Calculated properties

crystal, symmetry, method, distance to the next valence band [eV]
orthorhombic Be1 S2 Zn1, "Pmc21, no. 26", DFT-r2SCAN, 0.12
cubic Cs2 F6 K1 Rh1, "Fm-3m, no. 225", DFT-r2SCAN, 0.00
orthorhombic Ca1 Hg1 P2 Sr1, "Cmc21, no. 36", r2SCAN+rVV10, 0.13
Ag3VS4, Pmn21, DFT-r2SCAN, 0.44
tetragonal Cl3 Fr2 K5 O2, "I4/mmm, no. 139", r2SCAN+rVV10, 0.00
trigonal Ac1 O6 Tm1 W1, "P312, no. 149", DFT-r2SCAN, 0.24
trigonal Ag1 Br8 Ga2 Rb1, "P-3, no. 147", r2SCAN+rVV10, 0.00
orthorhombic C4H8N2O5, "Pnma, no. 62", r2SCAN+rVV10, 0.00
orthorhombic ordered Cs0.25Rb0.75I, "Cmmm, no. 65", r2SCAN+rVV10, 0.00
monoclinic C16H14ClNO, "P21, no. 4", r2SCAN+rVV10, 0.00
orthorhombic H1 P1 S2, "Pna21, no. 33", r2SCAN+rVV10, 0.00
orthorhombic Cu1 S3 Sr1 Tb1, "Cmcm, no. 63", DFT-r2SCAN, 0.00
orthorhombic ordered K1.5Na0.5Se, "Ibam, no. 72", r2SCAN+rVV10, 0.00
LiInMo2O8, C2/c, DFT-r2SCAN, 0.02
triclinic Sn4 Sr1 Te6, "P1, no. 1", r2SCAN+rVV10, 0.61
monoclinic C8H4Br6, "P21/c, no. 14", r2SCAN+rVV10, 0.00
rhombohedral K3 O8 Pb1 Rh3, "R-3m, no. 166", DFT-r2SCAN, 0.11
triclinic C7H9N3O4, "P-1, no. 2", r2SCAN+rVV10, 0.04
monoclinic Bi1 K2 Pr1 S4, "P2/m, no. 10", r2SCAN+rVV10, 0.40
wurtzite InAs, P63mc, r2SCAN+rVV10, 0.00
trigonal As1 Ca1 Mg2 Sb1, "P3m1, no. 156", r2SCAN+rVV10, 0.00
rhombohedral O12 Se1 Tm6, "R-3, no. 148", DFT-r2SCAN, 0.00
monoclinic C10H7F3N2O2, "P21, no. 4", r2SCAN+rVV10, 0.19
rhombohedral Ag1 F6 Li2 Sc1, "R3, no. 146", DFT-r2SCAN, 0.01
monoclinic C8H10CdCl2N4, "Pc, no. 7", r2SCAN+rVV10, 0.00
BaAu2F12, P-4m2, r2SCAN+rVV10, 0.00
monoclinic F7 In1 Pt1, "P21/c, no. 14", DFT-r2SCAN, 0.00
Li2MgSiS4, Pmn21, DFT-r2SCAN, 0.10
C4H6K2MoO11, P21, r2SCAN+U+rVV10, 0.00
C13H9AlBCl6N, P-1, r2SCAN+rVV10, 0.13
Tl2Pb(TeO3)2, R-3m, r2SCAN+rVV10, 0.37
orthorhombic Ag1 Pa1 Pb2 S5, "Cmc21, no. 36", r2SCAN+rVV10, 0.00